{"compound": "H-atom loss on electron ionization of gaseous SiH₂I (products: SiHI⁺ + H + 2 e⁻)", "method": "PBE0-D3(BJ)//ωB97X-D3(BJ)", "remark": "not checked against measurements", "thermodynamic energy threshold E_thr at 0 K [eV]": 11.21}